First-principles data

We ran RPBE//rev-vdW-DF2 on Rh(111) with adsorbed C2H5 (remark: the same calculation in rev-vdW-DF2 missed its lab check) and found that its formation energy referenced to gas-phase CH4 and H2 is 1.75 eV.
We ran HISS on interstitial oxygen in amorphous Ga2O3 (site hosting a peroxo group at defect charge 0, each O bound to two Ga (1.92, 2.08 Å for one and 1.89, 2.10 Å for the other), Fermi level at the bottom of the conduction band, with respect to 1/2 O2) (remark: a learned potential made the glass; not checked against measurements, and a related check on crystals missed; one site in one model) and found that its energy of formation for charge state 0 is 1.31 eV.
We ran HSE06 on interstitial H in amorphous In-Ga-Zn oxide (In:Ga:Zn = 1:1:2) (mean over 7 sites with 1 Ga + 1 Zn around the site, Fermi level at the conduction band minimum, against ½H2) (remark: a learned potential made the glass; not checked against measurements) and found that its E_form at charge -1 (only hydride sites included at charge -1) is 1.07 eV.
We ran r2SCAN+rVV10//rev-vdW-DF2 on Ru(0001) with adsorbed CCHCCHCO (remark: the same calculation in rev-vdW-DF2 missed its lab check) and found that its reaction energy to form it from the gases CH4, H2O and H2 is 5.39 eV.
When interstitial H near the interface of Al2O3 on Al0.25Ga0.75N(0001) (1.4 Å into the amorphous Al2O3 from interface 1, the Ga face, (0001), of Al0.25Ga0.75N against Al2O3, bonded to 1 H at charge +1, bonded to 1 Al + 1 Ga at charge -1, Fermi level at the VBM of Al0.25Ga0.75N, against H2 molecules) is calculated with r2SCAN (remark: one site in one model; the defect moves or rebonds away from this site; not checked against measurements), the formation energy for a defect charge of +1 is -1.14 eV and the formation energy for a defect charge of 0 is 1.40 eV.
We ran r2SCAN on a near-interface O vacancy at Al2O3 on cation-terminated In0.5Ga0.5As(001) (5.8 Å into the amorphous Al2O3 from interface 2, the lower cation-terminated (001) face of In0.5Ga0.5As against Al2O3, at a site bonded to 3 Al, Fermi level at the VBM of In0.5Ga0.5As, against O2 molecules) (remark: one site in one model; not converged with the cell's size; not checked against measurements) and found that its formation energy for a defect charge of +1 is 6.17 eV.
We ran RPBE//rev-vdW-DF2 on Cu(111) with adsorbed CH2N(CH2)CHC(CH2)O (remark: the same calculation in rev-vdW-DF2 missed its lab check) and found that its formation energy (gas-phase reference states: CH4, H2O, NH3, H2) is 9.69 eV.
When surface-bound C2 on silicon-terminated NiSi2(111) is calculated with optB88-vdW//rev-vdW-DF2 (remark: the same calculation in rev-vdW-DF2 missed its lab check), the formation energy referenced to gas-phase CH4 and H2 is 4.44 eV.
When interstitial fluorine in amorphous In2O3 (fluoride site in the -1 state, F bound to 2 In (2.15, 2.19 Å), E_F at the CB edge, ref. ½F2) is calculated with HSE06 (relaxed in HSE06) (remark: a learned potential made the glass; not checked against measurements; one site in one model), the energy of formation for charge state -1 is -2.55 eV.
When vacant O site in amorphous InGaZnO4 (3 K/ps quench) (site mean, E_F set to the CBM, μ = ½E(O2)) is calculated with r2SCAN (remark: a learned potential made the glass; not checked against measurements), the energy of formation for charge state +2 is 3.11 eV.
When Mo(CH2CHCH2) adsorbed on Mo(110) is calculated with RPBE//rev-vdW-DF2 (remark: the same calculation in rev-vdW-DF2 missed its lab check), the E_f [reference phases: Mo(s), CH4(g), H2(g)] is 3.61 eV.
When SiClI2 on Ni-terminated delta-Ni2Si(100) (axes b < a < c) is calculated with r2SCAN+rVV10//rev-vdW-DF2 (remark: the same calculation in rev-vdW-DF2 missed its lab check; a bond is so stretched that an adsorbate may be little more than its pieces; some starts fell apart, so it may be short-lived), the formation energy (gas-phase reference states: HCl, SiH4, HI, H2) is -5.08 eV.
We ran RPBE//rev-vdW-DF2 on TiCl adsorbed on Al-terminated Al3Ti(110) (remark: the same calculation in rev-vdW-DF2 missed its lab check) and found that its E_f [reference phases: Ti(s), HCl(g), H2(g)] is -1.53 eV.
When Ni/Si-terminated NiSi(111) with adsorbed CCCCC is calculated with rev-vdW-DF2 (remark: this method missed its lab check; the surface itself rearranges), the formation energy referenced to gas-phase CH4 and H2 is 9.45 eV.
We ran rev-vdW-DF2 on adsorbed Ta(CH3)Cl on ε-TaN(10-11) (N termination) (remark: this method missed its lab check) and found that its reaction energy to form it from solid tantalum and gaseous CH4, HCl and H2 is -1.77 eV.
When CHCHCO adsorbed on Co(0001) is calculated with optB88-vdW//rev-vdW-DF2 (remark: the same calculation in rev-vdW-DF2 missed its lab check), the reaction energy to form it from the gases CH4, H2O and H2 is 3.56 eV.
When adsorbed Nb[N(CH3)2]2 on the silicon-terminated (10-12) surface of NbSi2 is calculated with optB88-vdW//rev-vdW-DF2 (remark: the same calculation in rev-vdW-DF2 missed its lab check), the reaction energy to form it from solid niobium and gaseous CH4, NH3 and H2 is 1.31 eV.
We ran RPBE//rev-vdW-DF2 on Al(CH3CH(CH2)CH3)(Me-amd) adsorbed on Al-terminated θ-CuAl2(001) (Me-amd: N,N'-dimethylacetamidinate) (remark: the same calculation in rev-vdW-DF2 missed its lab check) and found that its reaction energy to form it from solid aluminum and gaseous CH4, NH3 and H2 is 7.68 eV.
We ran rev-vdW-DF2 on SiBrCl2 adsorbed on Mo/Si-terminated tetragonal MoSi2(110) (remark: this method missed its lab check) and found that its formation energy (gas-phase reference states: HCl, SiH4, HBr, H2) is -4.24 eV.
We ran rev-vdW-DF2 on adsorbed SiI2N(CH3)2 on the Si termination of C49-TiSi2(021) (indexed with a < c < b) (remark: this method missed its lab check; some starts fell apart, so it may be short-lived) and found that its E_f vs. CH4(g), NH3(g), SiH4(g), HI(g) and H2(g) is -1.54 eV.
We ran r2SCAN on a N2_i molecule in a-In-Ga-Zn-O at an In:Ga:Zn atomic ratio of 5:1:6 (at a site beside a void where it rests at charge 0 as an N2 molecule, with N bonded to Zn at 2.42 Å, and N bonded to Zn at 2.31 Å, Fermi level at the conduction band minimum, against N2 gas) (remark: a learned potential made the glass; not checked against measurements; without dispersion; one site in one model) and found that its energy of formation for charge state 0 is 1.20 eV.
We ran HISS on nitrogen incorporated in place of oxygen in an amorphous oxide of In, Ga and Zn in the atomic ratio 2:1:2 (O site with d(O–Zn) = 1.98 Å and d(O–In) = 2.08, 2.09 Å in the defect-free cell, ε_F at CBM, μ = ½E(N2) and ½E(O2)) (remark: a learned potential made the glass; not checked against measurements, and a related check on crystals missed; one site in one model) and found that its energy of formation for charge state +1 is 6.02 eV and its energy of formation for charge state -1 is 3.75 eV.
We ran optB88-vdW//rev-vdW-DF2 on IrH(CO)3 adsorbed on Al/Ir-terminated IrAl(110) (remark: the same calculation in rev-vdW-DF2 missed its lab check; some starts fell apart, so it may be short-lived) and found that its reaction energy to form it from solid iridium and gaseous CH4, H2O and H2 is 3.45 eV.
We ran optB88-vdW//rev-vdW-DF2 on Al/Sc-terminated Al3Sc(111) with adsorbed Al(C2H5) (remark: the same calculation in rev-vdW-DF2 missed its lab check) and found that its E_f [reference phases: Al(s), CH4(g), H2(g)] is 0.66 eV.
When a vacant Ti site in amorphous Ti38B25N37 (average over sites) is calculated with r2SCAN (remark: not checked against measurements; a learned potential made the glass; sites were chosen for an easy hop of the host's atom), the defect formation energy with the Ti chemical potential taken from bulk Ti is 3.17 eV.
We ran rev-vdW-DF2 on Ir(211) with adsorbed CHCH(C)O (remark: this method missed its lab check) and found that its reaction energy to form it from the gases CH4, H2O and H2 is 3.49 eV.
We ran optB88-vdW//rev-vdW-DF2 on surface-bound SiCl3 on silicon-terminated CoSi2(111) (remark: the same calculation in rev-vdW-DF2 missed its lab check) and found that its reaction energy to form it from the gases HCl, SiH4 and H2 is -3.55 eV.
We ran r2SCAN+rVV10//rev-vdW-DF2 on Co(CH3NC(CH3)NCH2) adsorbed on Co/Si-terminated CoSi(100) (remark: the same calculation in rev-vdW-DF2 missed its lab check; the slab's lower magnetic state isn't used) and found that its reaction energy to form it from solid cobalt and gaseous CH4, NH3 and H2 is 4.62 eV.
When Mo(cyclo[CCHCHCHCHCH])(C6H6) adsorbed on Si-terminated Mo3Si(110) is calculated with rev-vdW-DF2 (remark: this method missed its lab check), the E_f [reference phases: Mo(s), CH4(g), H2(g)] is 11.91 eV.
When AlH(N(CH3)2) surface species on Al/Rh-terminated RhAl(110) is calculated with rev-vdW-DF2 (remark: this method missed its lab check), the reaction energy to form it from solid aluminum and gaseous CH4, NH3 and H2 is -0.45 eV.
We ran r2SCAN+rVV10//rev-vdW-DF2 on ZrCl2 adsorbed on Si-terminated ZrSi2(021) (axes c < a < b) (remark: the same calculation in rev-vdW-DF2 missed its lab check) and found that its E_f [reference phases: Zr(s), HCl(g), H2(g)] is -4.77 eV.
We ran RPBE//rev-vdW-DF2 on C2H5 adsorbed on N/Ti-terminated TiN(100) (remark: the same calculation in rev-vdW-DF2 missed its lab check) and found that its formation energy referenced to gas-phase CH4 and H2 is 1.89 eV.